{"compound": "wurtzite cadmium(II) selenide", "system": "Al_{Cd}", "method": "DD-RSH-CAM + a hydrogenic model with r²SCAN's band mass", "remark": "spin-orbit coupling matters here, and is left out; this method missed its lab check", "(+1/0) donor level above the valence band [eV]": 2.09, "(+1/0) donor level below the conduction band [eV]": 0.02}
{"compound": "Bi on W's site in free-standing monolayer 2H-WS2", "method": "r²SCAN+rVV10", "remark": "such values missed their lab check", "(−1/−2) double acceptor level above the valence band [eV]": 2.32, "(−1/−2) double acceptor level below the conduction band [eV]": -0.35, "defect level ε(-1/-2) with respect to the vacuum level [eV]": -3.63}
{"compound": "free-standing 2H-MoSe2 monolayer with an adsorbed Si atom", "method": "rev-vdW-DF2", "remark": "such values missed their lab check", "(+2/+1) double donor level above the valence band [eV]": 0.03, "(+2/+1) double donor level below the conduction band [eV]": 1.46, "defect level ε(+2/+1) with respect to the vacuum level [eV]": -5.50}
{"compound": "4H-SiC", "space_group": "P63mc", "system": "Sc on C's site, on the 2b site with 4 Si neighbours at a mean 1.88 Å", "method": "HSE06", "remark": "less sure for a partly filled d or f shell; a lower state may be missing; a charge may not be stable; the host's gap may be too narrow; not checked against measurements", "(+1/0) donor level above the valence band [eV]": 2.75, "(+1/0) donor level below the conduction band [eV]": 0.39, "(0/−1) acceptor level above the valence band [eV]": 2.94, "(0/−1) acceptor level below the conduction band [eV]": 0.20, "experiment": "SiC (6H, P63mc): defect level above the valence band = 0.24 eV (for Sc, acceptor, thermal ionisation), defect level above the valence band = 0.24 eV (for Sc, acceptor, first of two levels, thermal ionisation energy)"}
{"compound": "tetragonal hafnium(IV) oxide", "system": "Sn_{Hf}", "method": "HSE06", "remark": "the host's gap may be too narrow", "(0/−2) transition level above the valence band [eV]": 4.41, "(0/−2) transition level below the conduction band [eV]": 1.90}
{"compound": "2H-tungsten(IV) selenide", "system": "Sc_{W}", "method": "r²SCAN+rVV10 with HSE06 band edges", "remark": "less sure for a partly filled d or f shell; this method missed its lab check", "(0/−1) acceptor level above the valence band [eV]": 0.44, "(0/−1) acceptor level below the conduction band [eV]": 1.06, "(−1/−2) double acceptor level above the valence band [eV]": 0.85, "(−1/−2) double acceptor level below the conduction band [eV]": 0.65}
{"compound": "monoclinic ZrO2", "space_group": "P21/c", "system": "S on O's site, on the 4e site with 3 Zr + 1 O neighbours at a mean 2.21 Å", "method": "DD-RSH-CAM", "(+4/+2) transition level above the valence band [eV]": 2.28, "(+4/+2) transition level below the conduction band [eV]": 4.01, "(+2/0) transition level above the valence band [eV]": 2.86, "(+2/0) transition level below the conduction band [eV]": 3.43, "(0/−2) transition level above the valence band [eV]": 5.90, "(0/−2) transition level below the conduction band [eV]": 0.38}
{"compound": "extra Au atom on the surface of free-standing pentagonal monolayer PdS2", "method": "r²SCAN+rVV10 with spin–orbit coupling", "remark": "such values missed their lab check", "(+1/0) donor level above the valence band [eV]": -0.22, "(+1/0) donor level below the conduction band [eV]": 1.64, "defect level ε(+1/0) with respect to the vacuum level [eV]": -5.97, "(0/−1) acceptor level above the valence band [eV]": 1.06, "(0/−1) acceptor level below the conduction band [eV]": 0.35, "defect level ε(0/-1) with respect to the vacuum level [eV]": -4.68}
{"compound": "α-aluminum(III) oxide", "system": "Ge_{Al}-Va_{O}, in its lowest form at each charge", "method": "DD-r²SCAN", "remark": "not checked against measurements", "(0/−1) acceptor level above the valence band [eV]": 7.45, "∂(ε(0/-1) − E_VBM)/∂P [meV/GPa]": 25, "rate of change with pressure of EC − ET for the (0/-1) level [meV/GPa]": 26}
{"compound": "cubic boron monophosphide", "system": "H_{P}", "method": "DD-RSH-CAM", "remark": "a charge may not be stable", "(+2/+1) double donor level above the valence band [eV]": 0.06, "(+2/+1) double donor level below the conduction band [eV]": 1.89}
{"compound": "α-germanium(II) telluride", "space_group": "R3m, #160", "system": "Al_{Ge}", "method": "HSE06", "remark": "spin-orbit coupling matters here, and is left out; a charge may not be stable; this method missed its lab check", "(+1/0) donor level above the valence band [eV]": 0.24, "(+1/0) donor level below the conduction band [eV]": 0.49, "(0/−1) acceptor level above the valence band [eV]": 0.38, "(0/−1) acceptor level below the conduction band [eV]": 0.35}
{"compound": "indium gallium zinc oxide", "space_group": "P2/m, #10", "system": "Va_{O}, with its cations ordered, on the O site with 1 Ga + 3 In neighbours at a mean 2.15 Å, net spin 0 μB at charge +2 and 1 μB at charge +1, in a metastable form at charge +1", "method": "r²SCAN", "remark": "one charge is never the lowest (negative U); one charge would lose its carrier to a band; this method missed its lab check", "(+2/+1) double donor level above the valence band [eV]": 1.80, "(+2/+1) double donor level below the conduction band [eV]": -0.01}